Computed values

Crystal & Space group & Case & Functional & Remark & Result \\
\hline
superlattice built from repeated rutile TiO₂/HfO₂ (100) bilayers & - & bilayer period of 7 + 1 cation planes, mechanically free, symmetry P2 & PBEsol & not checked against measurements; the rutile cell can't hold a distortion that may lower it & lowest optical phonon frequency ω(Γ) for the 48-atom cell with no LO-TO correction 57 cm-1; highest optic-mode wavenumber at the Brillouin-zone centre (cell of 48 atoms, LO–TO splitting omitted) 817 cm-1 \\
fourth transition state in the aqueous cleavage of the Si-N bond of Si(SiH3)2(NH2)-NHSiH3 (a cluster model of silicon-rich nitride) by HF2⁻ & - & 3 further explicit waters, etchant at 1 mol/L, associative path; at this point: H transfer & ωB97M-V/SMD//B3LYP-D4 & - & Wiberg bond order (WBO) of the silicon–nitrogen bond to the leaving group 0.37; central Si atomic charge (IAO) 1.20 e; IAO-derived partial atomic charge on the N being displaced -0.92 e \\
TiN(111)/orthorhombic Hf₀.₅Zr₀.₅O₂/TiN(111) stack with 5.6 additional O atoms per nm² & - & N atom (bonded to 6 Ti at 2.13 to 2.17 Å; 3.0 Å from the defect's centre; 3.5 Å into the electrode from the electrode's outer plane that the polarization points away from) at an N vacancy (3.5 Å into the electrode from the electrode's outer plane that the polarization points towards) in a stack & PBEsol ΔSCF on r2SCAN geometries & atoms' shifts narrowly missed their lab check; one small model of the interface; the oxide has a head-to-head domain wall & N 1s BE (vs. E_F, calibrated to one measured line) 397.27 eV; N 1s core-level shift relative to the mean binding energy inside the defect-free electrode 0.04 eV; N 1s initial-state shift with respect to the average binding energy in the electrode interior of the defect-free stack 0.03 eV; N 1s final-state shift vs. the mean peak position in the electrode interior in the absence of the defect 0.01 eV \\
α-cristobalite SiO2(101) with 4.9 single silanols per nm² & - & band of the O-H stretch of hydrogen-bonded OH bonded to Si (one mode per cell) at the reacting site after the step O-Hf(C5H5)(OH)2* + H2O → O-Hf(OH)3* + CpH (earlier: HfCp(NMe2)3 binds at O-H and loses NMe2 as HNMe2, then H2O replaces the grafted group's NMe2 with OH, releasing HNMe2 (twice)), 1.6 nm² cell & r2SCAN+rVV10 & the product may have lower forms & average length of the stretching bonds 0.994 angstrom; bond-parallel Cartesian force constant k_∥ between the two bonded atoms 34.9 eV/Å²; H···O H-bond distance 1.66 angstrom \\
the reactant complex of the gas-phase protolysis Sn(CH3O)3Cl + CH3OH → Sn(CH3O)4 + HCl & - & singlet & ωB97X-D3(BJ) & - & H–Cl distance (bond formed in the reaction) 2.98 angstrom; bond order (Mayer) of the H–Cl bond formed on going from reactants to products 0.00 \\
non-crystalline In–Ga–Zn oxide with [In]:[Ga]:[Zn] = 2:1:3 & - & O atom (bonded to 1 In, 1 Ga and 1 Zn; 2.88 Å from the defect) at interstitial H (charge -1; as H on metal; nearest metals Ga at 1.6 Å, In at 1.9 Å, Zn at 2.7 Å, Zn at 3.0 Å and Ga at 3.2 Å) & r2SCAN & such values missed their lab check; a learned potential made the glass; usually not the lowest form at this charge & nuclear quadrupole coupling constant C_Q of ¹⁷O -4.16 MHz; η (EFG) 0.49 \\
In-Zn-O in the amorphous phase (In:Zn at. ratio 1:1) & - & Zn atom (neighbours O at 1.95, 1.98 and 2.02 Å; H at 1.62 Å; nearest metal Zn at 2.78 Å; 1.62 Å from the defect) at an O vacancy holding one H (charge -1; as H on metal; the missing O was bonded to 1 In and 2 Zn; nearest metals Zn at 1.7 Å, Zn at 1.9 Å, In at 2.1 Å, Zn at 3.3 Å and Zn at 3.5 Å) & HSE06 ΔSCF on r2SCAN geometries & not checked against measurements; a learned potential made the glass; it may ionize in a larger cell; metals trap two of the electrons, and in HSE06 such forms are almost never as stable as charge +1; without the cell's charged background, about 0.2 eV higher per unit of positive charge & Zn 2p binding energy relative to the average for zinc in the defect-free film 0.39 eV \\
reaction Ir(C2H4)2(Cp)* → Ir(C2H4)2* + (Cp)* on Ir(111) precovered with 1.2 (Cp) per nm² & - & slab area 1.61 × 10⁻¹⁴ cm² per cell & rev-vdW-DF2 & this method missed its lab check on clean surfaces' barriers; DFT didn't follow the whole path & reaction barrier measured from the adsorbed reactant 0.96 eV \\
regular Si-Si bond with added OH near the interface of Si4O5N2 on Si(001) & - & 1.0 Å deep in Si, measured from interface 1 & r2SCAN & one site in one model; a lower structure may be missing; the defect moves or rebonds away from this site; the same calculation in HSE06 missed its lab check & thermodynamic transition level ε(+1/-1) relative to the Si valence band maximum 0.66 eV \\
gas-phase dissociative ionization e⁻ + Pt(C2Me2)(CO)2 → Pt(C2Me2)(CO)⁺ + CO + 2 e⁻ & - & C2Me2: 2-butyne & B2GP-PLYP-D3(BJ)//ωB97X-D3(BJ) & not checked against measurements & thermochemical onset at 0 K 9.58 eV \\
indium gallium zinc oxide (ZnInGaO₄) & R3m & Nb(Zn), ordered host, defect charge +3, carrier scattering of phonons omitted, direction-averaged & r2SCAN + T-matrix and Boltzmann transport & this method missed its lab check on dopants that give free carriers; the defect's scattering is probably a little low; the real, disordered material conducts heat much less well & n_defect for a 50% reduction in κ_L at 300 K 4.7e+20 per cm³ \\
the aqueous cleavage of the Si-Ge bond of Si(GeH3)2(OH)-GeH3 (a cluster model of SiGe) by NH2O⁻ & - & 3 further explicit waters, etchant at 1 mol/L, associative path & ωB97M-V/SMD//B3LYP-D4 & this method missed its lab check & electronic energy of the pre-reaction complex with respect to the separated reactants -88.1 kJ/mol; electronic energy change from the isolated reactants to the first TS (silicon–oxygen bond formation and hydrogen transfer) -52.8 kJ/mol; ΔE_elec of the first intermediate (adduct) vs. separated reactants -79.1 kJ/mol; E_el(INT2, bond cleaved, new group on the center) − E_el(separated reactants) -78.3 kJ/mol; third-step (H transfer) transition-state electronic energy relative to the reactants at infinite separation -58.8 kJ/mol; product complex (PC) electronic energy relative to infinitely separated reactants -144.0 kJ/mol \\
In-Zn-O in the amorphous phase (In:Zn at. ratio 1:2) & - & In atom (bonded to 5 O; 3.57 Å from the defect) at an O vacancy holding one H (charge -1; as H on metal; the missing O was bonded to 2 In and 2 Zn; nearest metals Zn at 1.9 Å, In at 2.1 Å, Zn at 2.4 Å, In at 2.5 Å and Zn at 2.9 Å) & r2SCAN & such values missed their lab check, which had only other elements; a learned potential made the glass; it may ionize in a larger cell; metals trap two of the electrons, and in HSE06 such forms are almost never as stable as charge +1; includes a lasting rearrangement of the glass; the sign means little, as η is near 1 & ¹¹⁵In quadrupolar coupling constant C_Q 185 MHz; η (EFG) 0.96 \\
Ga-Zn-O in the amorphous phase (Ga:Zn at. ratio 1:2) & - & Zn atom (bonded to 4 O; 3.33 Å from the defect) at an O vacancy (charge +2; the missing O was bonded to 3 Zn; nearest metals Zn at 2.1 Å, Zn at 2.7 Å, Zn at 2.7 Å, Ga at 3.2 Å and Zn at 3.3 Å) & LAK on r2SCAN geometries & such values missed their lab check; a learned potential made the glass; includes a lasting rearrangement of the glass & nuclear quadrupole coupling constant C_Q of ⁶⁷Zn 21.2 MHz \\
Ga-Zn-O in the amorphous phase (Ga:Zn at. ratio 1:1) & - & O atom (bonded to 1 Ga and 3 Zn; 3.63 Å from the defect) at interstitial H (charge +1; as a hydroxyl; nearest metals Ga at 2.4 Å, Zn at 2.4 Å, Ga at 2.7 Å, Ga at 2.7 Å and Zn at 2.9 Å) & r2SCAN & such values missed their lab check; a learned potential made the glass; includes a lasting rearrangement of the glass & nuclear quadrupole coupling constant C_Q of ¹⁷O 3.13 MHz; η (EFG) 0.32 \\
intragranular diffusion of P in bulk Mo & - & - & RPBE & the same calculation in r2SCAN missed its lab check & diffusion barrier of the P_MoV_Mo pair 1.18 eV; migration barrier of the P interstitial or interstitialcy 0.31 eV \\
gas-phase ion-pair formation e⁻ + SbH2(SMe) → SbH2⁻ + SMe⁺ (rearranged) + e⁻ & - & - & PBE0-D3(BJ)//ωB97X-D3(BJ) & not checked against measurements & thermochemical onset at 0 K 9.06 eV \\
rutile germanium dioxide & - & Al(Ge)–Al(Ge) center, charge 0, spin 1, about Cs symmetry, nucleus: O with 2 Ge at 1.85 to 1.89 Å and 1 Al at 1.89 Å, 2.67 Å from the atom with the most spin, mean of 2 alike & r2SCAN on HSE06 geometries & - & nuclear quadrupole coupling constant of ¹⁷O 5.64 MHz; Voronoi spin population of the atom 0.051 electrons \\
gas-phase reaction Si(CH3)2(N(CH3)2)2 + Si(NH2)(OSiH3)3 → Si(CH3)2(NH2)(N(CH3)2) + Si(OSiH3)3(N(CH3)2) & - & second reactant: a molecular model of an amino group on oxide; surface modeled: silicon oxynitride & transition-state theory with Eckart tunneling on PBE0-D3(BJ)//ωB97X-D3(BJ) & not checked against measurements; part of the path wasn't followed, so the barrier may be higher & log10(k_∞/cm³ molecule⁻¹ s⁻¹) at 100 °C -33.6; log10(k_∞/cm³ molecule⁻¹ s⁻¹) at 200 °C -30.7; log10(k_∞/cm³ molecule⁻¹ s⁻¹) at 300 °C -28.7; log10(k_∞/cm³ molecule⁻¹ s⁻¹) at 400 °C -27.3 \\
non-crystalline In–Ga–Zn oxide with [In]:[Ga]:[Zn] = 3:2:1 & - & In atom (bonded to 6 O; 3.69 Å from the defect) at an O vacancy (charge 0; the missing O was bonded to 2 In, 1 Ga and 1 Zn; nearest metals In at 1.7 Å, Ga at 1.8 Å, Zn at 2.2 Å, In at 2.4 Å and In at 3.4 Å) & r2SCAN & such values missed their lab check, which had only other elements; a learned potential made the glass & ¹¹⁵In quadrupolar coupling constant C_Q 268 MHz; η (EFG) 0.41 \\
Pca2₁ ZrO₂ with 6.25% Nd on cation sites, compensated by vacancies on 1.56% of O sites & - & (111) thin film under -2% biaxial strain, one quasirandom Zr₃₀Nd₂O₆₃ supercell & PBEsol & not checked against measurements; functionals disagree widely & mean static k value at fixed strain 28.0; static dielectric constant normal to the film at fixed strain 30.5; static dielectric constant along the long a axis at fixed strain 22.8; ε_22(0), electronic plus ionic, at fixed strain 28.2; static dielectric constant parallel to the polarization axis c at constant strain 33.0 \\
Zr4Al3 & P6/mmm & interstitial N next to a vacancy of Al & PBEsol & not checked against measurements & defect formation energy relative to the lowest-energy N site at the Zr-rich limit where a native defect becomes spontaneous 0.60 eV; defect formation energy relative to the lowest-energy N site at the Al-rich limit where a native defect becomes spontaneous 2.19 eV; ΔE_f relative to the most stable N site (midpoint chemical potentials) 1.40 eV \\
non-crystalline In–Ga–Zn oxide with [In]:[Ga]:[Zn] = 2:3:1 & - & O atom (bonded to 1 In and 2 Ga; 2.88 Å from the defect) at an O vacancy (charge +2; the missing O was bonded to 1 In, 1 Ga and 1 Zn; nearest metals Zn at 1.7 Å, Ga at 1.9 Å, In at 2.3 Å, Ga at 3.5 Å and Ga at 3.8 Å) & LAK on r2SCAN geometries & such values missed their lab check; a learned potential made the glass & nuclear quadrupole coupling constant C_Q of ¹⁷O 4.81 MHz \\
non-crystalline In–Ga–Zn oxide with [In]:[Ga]:[Zn] = 1:2:1 & - & Ga atom (bonded to 4 O; 3.98 Å from the defect) at an O vacancy holding two H (charge +2; as one H on metal and a hydroxyl; the missing O was bonded to 1 In, 1 Ga and 1 Zn; nearest metals Zn at 1.9 Å, Ga at 2.1 Å, In at 2.9 Å, Ga at 3.3 Å and Ga at 3.3 Å) & r2SCAN & not checked against measurements; a learned potential made the glass; without the cell's charged background, about 0.2 eV higher per unit of positive charge; with the core hole its sign may differ & ΔE_B(Ga 1s, initial state) with respect to the pristine-film Ga average 0.47 eV; Ga 1s binding energy shift in the initial-state approximation, relative to the same atom without the defect 0.11 eV \\